Calculated properties

When Fᵢ-Vac_Ge in Ge-I (net spin 0 μB at charge +1 and 1 μB at charge 0) is calculated with r²SCAN (remark: one charge would lose its carrier to a band; this method missed its lab check), the (+/0) defect level above the top of the valence band is -0.10 eV and the (+/0) defect level below the bottom of the conduction band is 0.54 eV.

We ran r²SCAN with HSE06 band edges on Tiᵢ in ordered Hf₀.₅Zr₀.₅O₂ in P2₁, #4 (an ordered alloy) (remark: a lower state may be missing; less sure for a partly filled d or f shell; the host's gap may be too narrow) and found that its (3+/2+) defect level above the top of the valence band is 3.28 eV and its (3+/2+) defect level below the bottom of the conduction band is 2.42 eV.

When B on Ga's site next to Li on Ga's site in wurtzite GaN in P63mc (in its lowest form at each charge) is calculated with HSE (remark: not checked against measurements), the (-/2-) defect level above the top of the valence band is 1.42 eV, the d(E_T − E_V)/dp, -1/-2 level is -7 meV/GPa and the shift per unit pressure of the (-1/-2) trap depth measured from the conduction band edge, E_C − E_T is 45 meV/GPa.

We ran HSE on P_Al in corundum (Al₂O₃) (remark: a charge may not be stable; the host's gap may be too narrow) and found that its (0/-) defect level above the top of the valence band is 6.11 eV, its (0/-) defect level below the bottom of the conduction band is 2.00 eV, its (-/2-) defect level above the top of the valence band is 6.14 eV and its (-/2-) defect level below the bottom of the conduction band is 1.97 eV.

We ran r²SCAN+rVV10 on monolayer 1T-SnS₂ (free-standing) containing OH_S (remark: a shallow level, mostly set by the cell's size; depends on the cell's size; such values missed their lab check) and found that its (+/0) defect level above the top of the valence band is 1.56 eV, its (+/0) defect level below the bottom of the conduction band is 0.40 eV and its ε(+1/0) vs. vacuum is -5.56 eV.

We ran HISS on Rh_Si in beta-Si₃N₄ (net spin 1 μB at charge -4 and 0 μB at charge -5) (remark: an unsure charge correction; this method missed its lab check) and found that its (4-/5-) defect level above the top of the valence band is 6.37 eV and its (4-/5-) defect level below the bottom of the conduction band is 0.25 eV.

When Re on Si's site in 4H-SiC in P63mc (on the 2b site with 4 C neighbours at a mean 1.89 Å) is calculated with HSE (remark: spin-orbit coupling matters here, and is left out; less sure for a partly filled d or f shell; a charge may not be stable; the host's gap may be too narrow), the (2+/+) defect level above the top of the valence band is 0.24 eV and the (2+/+) defect level below the bottom of the conduction band is 2.90 eV.

We ran dielectric-dependent range-separated hybrid r²SCAN on an in-plane O divacancy in free-standing monolayer SnO (remark: an unsure charge correction; such values missed their lab check) and found that its (2+/+) defect level above the top of the valence band is 2.00 eV, its (2+/+) defect level below the bottom of the conduction band is 3.62 eV and its ε(+2/+1) vs. vacuum is -5.05 eV.

We ran G0W0@r²SCAN + r²SCAN relaxation energies on Ni on Al's site in YAG (Y3Al5O12) in Ia-3d (on the 16a site with 6 O neighbours at a mean 1.92 Å) (remark: less sure for a partly filled d or f shell; the host's gap may be too narrow; not converged with the cell's size; not checked against measurements) and found that its (+/0) defect level above the top of the valence band is 2.44 eV.

We ran DD-RSH-CAM on Al_C in C in Fd3̄m, #227 (remark: this method missed its lab check) and found that its (+/0) defect level above the top of the valence band is 0.35 eV, its (+/0) defect level below the bottom of the conduction band is 5.21 eV, its (0/-) defect level above the top of the valence band is 1.11 eV and its (0/-) defect level below the bottom of the conduction band is 4.44 eV.

When Nb on Hf's site in HfO2 in Pca21 is calculated with DD-RSH-CAM (remark: less sure for a partly filled d or f shell; an unsure finite-size correction; a charge may not be stable; the carriers may be the host's own; this method missed its lab check), the (4-/5-) defect level above the top of the valence band is 6.48 eV and the (4-/5-) defect level below the bottom of the conduction band is 0.63 eV.

We ran HSE on substitutional Cu on the Hf site in freestanding 1T-HfS₂ monolayer (remark: such values missed their lab check) and found that its (+/0) defect level above the top of the valence band is 0.26 eV, its (+/0) defect level below the bottom of the conduction band is 1.92 eV, its ε(+1/0) vs. vacuum is -6.80 eV, its (0/-) defect level above the top of the valence band is 0.97 eV, its (0/-) defect level below the bottom of the conduction band is 1.21 eV and its ε(0/-1) vs. vacuum is -6.08 eV.

When Sb_Y in trigonal YOF is calculated with r²SCAN with HSE06 band edges (remark: the host's gap may be too narrow), the (2+/0) defect level above the top of the valence band is 2.40 eV and the (2+/0) defect level below the bottom of the conduction band is 4.24 eV.

When Hf on Zr's site in free-standing monolayer 1T-ZrS2 is calculated with dielectric-dependent range-separated hybrid r²SCAN (remark: the defect holds the carrier little better than the perfect sheet does; such values missed their lab check), the (2+/0) defect level above the top of the valence band is 0.23 eV, the (2+/0) defect level below the bottom of the conduction band is 2.62 eV and the ε(+2/0) vs. vacuum is -7.27 eV.

We ran HSE on Niᵢ in zinc-blende GaP in F4̄3m, #216 (remark: a lower state may be missing; less sure for a partly filled d or f shell; this method missed its lab check) and found that its (+/0) defect level above the top of the valence band is 0.73 eV and its (+/0) defect level below the bottom of the conduction band is 1.53 eV.

We ran HSE06 (relaxed in HSE06) on O_i in a-Ga-Zn-O (Ga:Zn = 2:1) (at a site where it rests at charge 0 as a peroxide ion, with O bonded to Ga at 1.86 Å, Ga at 1.92 Å, and O bonded to Ga at 2.04 Å, Zn at 2.11 Å) (remark: a learned potential made the glass; not checked against measurements, and a related check on crystals missed; one site in one model) and found that its (0/2-) defect level above the top of the valence band is 0.98 eV.

When interstitial Au in monoclinic ZrO2 in P21/c is calculated with DD-RSH-CAM (remark: a lower state may be missing; spin-orbit coupling matters here, and is left out; the carriers may be the host's own; less sure for a partly filled d or f shell; this method missed its lab check), the (3+/+) defect level above the top of the valence band is 2.87 eV, the (3+/+) defect level below the bottom of the conduction band is 3.42 eV, the (+/-) defect level above the top of the valence band is 4.51 eV and the (+/-) defect level below the bottom of the conduction band is 1.78 eV.

We ran r²SCAN+rVV10 on Mn on Mo's site in free-standing monolayer 2H-MoSe2 (remark: such values missed their lab check) and found that its (+/0) defect level above the top of the valence band is 0.39 eV, its (+/0) defect level below the bottom of the conduction band is 1.18 eV, its ε(+1/0) vs. vacuum is -5.19 eV, its (0/-) defect level above the top of the valence band is 1.19 eV, its (0/-) defect level below the bottom of the conduction band is 0.38 eV and its ε(0/-1) vs. vacuum is -4.39 eV.

We ran DD-PBE0 on r²SCAN geometries on Cu_i in amorphous GeSe (mean over cells' lowest sites) (remark: not checked against measurements; a learned potential made the glass) and found that its (+/-) defect level above the top of the valence band is 0.66 eV.

We ran DD-RSH-CAM on Mn on In's site in zinc-blende InAs in F-43m (remark: spin-orbit coupling matters here, and is left out; may be too deep; less sure for a partly filled d or f shell; this method missed its lab check) and found that its (0/-) defect level above the top of the valence band is 0.15 eV and its (0/-) defect level below the bottom of the conduction band is 0.38 eV. As measured, InAs (F-43m) has a defect level above the valence band of 23 meV (for Mn, acceptor, InMnAs alloy film, acceptor concentration up to 1.0e18 cm-3).

We ran r²SCAN+rVV10 on substitutional Pt on the Mo site in freestanding 2H-MoS₂ monolayer (remark: such values missed their lab check) and found that its (2+/+) defect level above the top of the valence band is -0.65 eV, its (2+/+) defect level below the bottom of the conduction band is 2.42 eV, its ε(+2/+1) vs. vacuum is -6.81 eV, its (+/0) defect level above the top of the valence band is 0.38 eV, its (+/0) defect level below the bottom of the conduction band is 1.39 eV and its ε(+1/0) vs. vacuum is -5.78 eV.

We ran r²SCAN on Hᵢ-Ge_Si in diamond cubic Si (net spin 0 μB at charge +1 and 1 μB at charge 0) (remark: one charge is never the lowest (negative U); this method missed its lab check) and found that its (+/0) defect level above the top of the valence band is 0.64 eV and its (+/0) defect level below the bottom of the conduction band is 0.14 eV.

When Asᵢ in 2H-WSe₂ is calculated with HSE (remark: a charge may not be stable; a lower state may be missing; may be too deep; a less sure level; this method missed its lab check), the (2+/0) defect level above the top of the valence band is 0.06 eV and the (2+/0) defect level below the bottom of the conduction band is 1.45 eV.

When interstitial Cr in beta-MoSi2 in P6222 is calculated with DD-RSH-CAM (remark: an unsure finite-size correction; a lower state may be missing; less sure for a partly filled d or f shell; a charge may not be stable; this method missed its lab check), the (0/-) defect level above the top of the valence band is 0.22 eV, the (0/-) defect level below the bottom of the conduction band is 0.14 eV, the (-/2-) defect level above the top of the valence band is 0.26 eV and the (-/2-) defect level below the bottom of the conduction band is 0.10 eV.

We ran r²SCAN+rVV10 on F adatom, S side, on free-standing monolayer Janus 2H-MoSSe (remark: such values missed their lab check) and found that its (+/0) defect level above the top of the valence band is 0.72 eV, its (+/0) defect level below the bottom of the conduction band is 0.95 eV, its ε(+1/0) vs. vacuum is -5.16 eV, its (0/-) defect level above the top of the valence band is 1.28 eV, its (0/-) defect level below the bottom of the conduction band is 0.39 eV and its ε(0/-1) vs. vacuum is -4.60 eV.

We ran r²SCAN+rVV10 on a vacancy on an inner site of N in free-standing monolayer WSi2N4 (remark: such values missed their lab check) and found that its (-/2-) defect level above the top of the valence band is 2.62 eV, its (-/2-) defect level below the bottom of the conduction band is -0.37 eV and its ε(-1/-2) vs. vacuum is -2.60 eV.

We ran dielectric-dependent range-separated hybrid r²SCAN on Pd on Pt's site beside a vacancy of Se in free-standing monolayer 1T-PtSe2 (remark: such values missed their lab check) and found that its (-/2-) defect level above the top of the valence band is 2.68 eV, its (-/2-) defect level below the bottom of the conduction band is -0.20 eV and its ε(-1/-2) vs. vacuum is -3.76 eV.

When Cu on Ga's site in alpha-Ga2O3 in R-3c is calculated with DD-RSH-CAM (remark: less sure for a partly filled d or f shell; the carriers may be the host's own; a charge may not be stable; the host's gap may be too wide; this method missed its lab check), the (2+/+) defect level above the top of the valence band is 1.23 eV and the (2+/+) defect level below the bottom of the conduction band is 4.67 eV.

When an extra Ga atom in amorphous sp²-bonded BN (mean over cells' lowest sites) is calculated with PBEsol on r²SCAN geometries (remark: not checked against measurements; the glass is a bond-switching model; this method may prefer other sites; charge or spin leaves the guest in some cells; an electronic state is unsure; a charge between them is left out, as it didn't stay on the guest; inside a band), the (3+/+) defect level above the top of the valence band is -0.81 eV.

When an adatom of O on free-standing puckered monolayer SnS is calculated with r²SCAN+rVV10 + SOC (remark: an unsure charge correction; such values missed their lab check), the (2+/0) defect level above the top of the valence band is -0.18 eV, the (2+/0) defect level below the bottom of the conduction band is 1.96 eV, the ε(+2/0) vs. vacuum is -5.14 eV, the (0/2-) defect level above the top of the valence band is 1.35 eV, the (0/2-) defect level below the bottom of the conduction band is 0.44 eV and the ε(0/-2) vs. vacuum is -3.61 eV.

When Ru_Ti in tausonite (TiSrO₃) is calculated with r²SCAN with HSE06 band edges (remark: less sure for a partly filled d or f shell; a charge may not be stable; the host's gap is unsure), the (3+/2+) defect level above the top of the valence band is 0.76 eV, the (3+/2+) defect level below the bottom of the conduction band is 2.58 eV, the (2+/+) defect level above the top of the valence band is 0.84 eV, the (2+/+) defect level below the bottom of the conduction band is 2.50 eV, the (+/0) defect level above the top of the valence band is 2.21 eV and the (+/0) defect level below the bottom of the conduction band is 1.12 eV.

We ran G0W0@r²SCAN + r²SCAN relaxation energies on Asᵢ in fluorite CaF₂ (remark: a lower state may be missing; an unsure finite-size correction; the host's gap may be too narrow; not converged with the cell's size; not checked against measurements) and found that its (3+/2+) defect level above the top of the valence band is 5.63 eV.